Computed values

[DFT (r2SCAN)] YPt4CuGa2 [No. 166]: electrons per atom (filled shells, Y 4d) = 1.9, band centre from the Fermi level (filled shells, Y 4d) = -2.41 eV, electrons per atom (filled shells, Pt 5d) = 9.1, band centre from the Fermi level (filled shells, Pt 5d) = -3.41 eV, electrons per atom (filled shells, Cu 3d) = 9.7, band centre from the Fermi level (filled shells, Cu 3d) = -2.67 eV
[DFT (r2SCAN)] Sc2TeSe [No. 194]: electrons per atom (filled shells, Se 4p) = 4.7, band centre from the Fermi level (filled shells, Se 4p) = -5.46 eV
[DFT (r2SCAN)] La2Cu4AuSn3 [No. 115]: electrons per atom (filled shells, La 5d) = 2.2, band centre from the Fermi level (filled shells, La 5d) = -2.35 eV, electrons per atom (filled shells, La 4f) = 0.2, band centre from the Fermi level (filled shells, La 4f) = -1.73 eV, electrons per atom (filled shells, Cu 3d) = 9.7, band centre from the Fermi level (filled shells, Cu 3d) = -3.19 eV
[DFT (r2SCAN)] Cr4Ni15Ga [No. 123]: electrons per atom (filled shells, Cr 3d) = 5.1, band centre from the Fermi level (filled shells, Cr 3d) = -2.45 eV, electrons per atom (filled shells, Ni 3d) = 8.8, band centre from the Fermi level (filled shells, Ni 3d) = -2.11 eV, electrons per atom (filled shells, Ga 4s) = 1.3, band centre from the Fermi level (filled shells, Ga 4s) = -7.60 eV
[DFT (r2SCAN)] Gd3ScO [Pm-3m]: electrons per atom (filled shells, O 2p) = 4.8, band centre from the Fermi level (filled shells, O 2p) = -5.48 eV
[DFT (r2SCAN)] Rh4Ir5 [I4/mmm]: electrons per atom (filled shells, Rh 4d) = 8.2, band centre from the Fermi level (filled shells, Rh 4d) = -3.35 eV, electrons per atom (filled shells, Ir 5d) = 7.8, band centre from the Fermi level (filled shells, Ir 5d) = -3.87 eV
[DFT (r2SCAN)] Ti5Rh4Ga [No. 123]: electrons per atom (filled shells, Ti 3d) = 2.8, band centre from the Fermi level (filled shells, Ti 3d) = -2.52 eV, electrons per atom (filled shells, Rh 4d) = 8.3, band centre from the Fermi level (filled shells, Rh 4d) = -3.51 eV, electrons per atom (filled shells, Ga 4s) = 1.2, band centre from the Fermi level (filled shells, Ga 4s) = -7.38 eV
[r2SCAN+rVV10] La4GaSe2S [No. 10]: electrons per atom (filled shells, La 5d) = 2.0, band centre from the Fermi level (filled shells, La 5d) = -2.70 eV, electrons per atom (filled shells, La 4f) = 0.2, band centre from the Fermi level (filled shells, La 4f) = -2.22 eV, electrons per atom (filled shells, Ga 4s) = 1.2, band centre from the Fermi level (filled shells, Ga 4s) = -5.55 eV
[DFT (r2SCAN)] Sc2Ga2Al3 [No. 12]: electrons per atom (filled shells, Al 3p) = 2.2, band centre from the Fermi level (filled shells, Al 3p) = -3.51 eV
[DFT (r2SCAN)] LiV3Co4Sb4 [No. 121]: electrons per atom (filled shells, V 3d) = 3.9, band centre from the valence band top (filled shells, V 3d) = -1.64 eV, electrons per atom (filled shells, Co 3d) = 8.0, band centre from the valence band top (filled shells, Co 3d) = -1.64 eV, electrons per atom (filled shells, Sb 5s) = 1.6, band centre from the valence band top (filled shells, Sb 5s) = -9.98 eV
[DFT (r2SCAN)] VPt12Sn3 [No. 123]: electrons per atom (filled shells, Sn 5p) = 2.5, band centre from the Fermi level (filled shells, Sn 5p) = -5.53 eV
[r2SCAN+rVV10] C6H12FeN8O8 [No. 2]: electrons per atom (filled shells, N 2p) = 2.9, band centre from the valence band top (filled shells, N 2p) = -6.00 eV, electrons per atom (filled shells, H 1s) = 0.4, band centre from the valence band top (filled shells, H 1s) = -7.97 eV
[DFT (r2SCAN)] BaMgIn11 [No. 12]: electrons per atom (filled shells, Ba 5p) = 6.0, band centre from the Fermi level (filled shells, Ba 5p) = -14.43 eV, electrons per atom (filled shells, In 5s) = 1.3, band centre from the Fermi level (filled shells, In 5s) = -4.85 eV, electrons per atom (filled shells, In 5p) = 1.9, band centre from the Fermi level (filled shells, In 5p) = -3.30 eV
[DFT (r2SCAN)] La4Pt3Ga16 [P4/mmm]: electrons per atom (filled shells, La 5d) = 2.4, band centre from the Fermi level (filled shells, La 5d) = -3.00 eV, electrons per atom (filled shells, La 4f) = 0.2, band centre from the Fermi level (filled shells, La 4f) = -1.59 eV, electrons per atom (filled shells, Pt 5d) = 8.9, band centre from the Fermi level (filled shells, Pt 5d) = -4.22 eV
[r2SCAN+U] FeInCrF6 [No. 5]: electrons per atom (filled shells, Cr 3d) = 3.9, band centre from the valence band top (filled shells, Cr 3d) = -3.45 eV, electrons per atom (filled shells, F 2p) = 5.6, band centre from the valence band top (filled shells, F 2p) = -5.23 eV
[DFT (r2SCAN)] Y2MgIr4Sn3 [No. 115]: electrons per atom (filled shells, Y 4d) = 1.9, band centre from the Fermi level (filled shells, Y 4d) = -2.65 eV, electrons per atom (filled shells, Ir 5d) = 8.3, band centre from the Fermi level (filled shells, Ir 5d) = -2.55 eV, electrons per atom (filled shells, Sn 5s) = 1.4, band centre from the Fermi level (filled shells, Sn 5s) = -8.40 eV
[DFT (r2SCAN)] Mg3Co2In7 [C2/c]: electrons per atom (filled shells, Co 3d) = 8.1, band centre from the Fermi level (filled shells, Co 3d) = -1.60 eV, electrons per atom (filled shells, In 5s) = 1.2, band centre from the Fermi level (filled shells, In 5s) = -5.82 eV, electrons per atom (filled shells, In 5p) = 2.4, band centre from the Fermi level (filled shells, In 5p) = -3.34 eV
[DFT (r2SCAN)] LaZn2Al4 [No. 65]: electrons per atom (filled shells, La 5d) = 2.6, band centre from the Fermi level (filled shells, La 5d) = -2.42 eV, electrons per atom (filled shells, La 4f) = 0.2, band centre from the Fermi level (filled shells, La 4f) = -1.45 eV, electrons per atom (filled shells, Zn 3d) = 9.9, band centre from the Fermi level (filled shells, Zn 3d) = -7.87 eV
[r2SCAN+rVV10] C32H16I2N8Sn [No. 2]: electrons per atom (filled shells, N 2p) = 3.5, band centre from the valence band top (filled shells, N 2p) = -4.91 eV, electrons per atom (filled shells, H 1s) = 0.7, band centre from the valence band top (filled shells, H 1s) = -6.16 eV, electrons per atom (filled shells, I 5p) = 5.4, band centre from the valence band top (filled shells, I 5p) = -1.04 eV
[r2SCAN+rVV10] In2S3 [No. 9]: electrons per atom (filled shells, In 5s) = 0.9, band centre from the valence band top (filled shells, In 5s) = -6.29 eV, electrons per atom (filled shells, In 5p) = 1.5, electrons per atom (filled shells, S 3p) = 4.6, band centre from the valence band top (filled shells, S 3p) = -2.36 eV
[r2SCAN+rVV10] C16H15BrCl3NO2 [No. 2]: electrons per atom (filled shells, C 2p) = 2.7, band centre from the valence band top (filled shells, C 2p) = -5.32 eV, electrons per atom (filled shells, H 1s) = 0.6, band centre from the valence band top (filled shells, H 1s) = -6.10 eV, electrons per atom (filled shells, O 2p) = 4.7, band centre from the valence band top (filled shells, O 2p) = -4.19 eV
[DFT (r2SCAN)] Ti2Ni9Pd [No. 123]: electrons per atom (filled shells, Ti 3d) = 3.0, band centre from the Fermi level (filled shells, Ti 3d) = -2.79 eV, electrons per atom (filled shells, Ni 3d) = 8.8, band centre from the Fermi level (filled shells, Ni 3d) = -2.06 eV, electrons per atom (filled shells, Pd 4d) = 9.4, band centre from the Fermi level (filled shells, Pd 4d) = -3.40 eV
[DFT (r2SCAN)] MgZr2TaN4 [P2/m]: electrons per atom (filled shells, Zr 4d) = 2.4, band centre from the Fermi level (filled shells, Zr 4d) = -4.50 eV, electrons per atom (filled shells, Ta 5d) = 3.1, band centre from the Fermi level (filled shells, Ta 5d) = -4.70 eV, electrons per atom (filled shells, N 2p) = 4.3, band centre from the Fermi level (filled shells, N 2p) = -5.25 eV
[DFT (r2SCAN)] La2Ag3 [No. 43]: electrons per atom (filled shells, La 5d) = 2.3, band centre from the Fermi level (filled shells, La 5d) = -1.69 eV, electrons per atom (filled shells, La 4f) = 0.1, band centre from the Fermi level (filled shells, La 4f) = -1.77 eV, electrons per atom (filled shells, Ag 4d) = 9.7, band centre from the Fermi level (filled shells, Ag 4d) = -5.10 eV